Computed values

HCHO adsorbed on Mo(110) with a precoverage of 2.9 (CH3)3CN nm⁻², 1.75 nm² cell
functional: r²SCAN+rVV10//rev-vdW-DF2
remark: the same calculation in rev-vdW-DF2 missed its lab check on clean surfaces
energy of adsorption (negative = exothermic): -2.40 eV

reaction cyclo[CCHCHCHCH]* → CHCHCHCHC* on Si/Ti-terminated C54-TiSi2(131) (axes a < b < c)
functional: rev-vdW-DF2
remark: not checked against measurements
reaction energy E_rxn, non-interacting separate adsorbates: 0.48 eV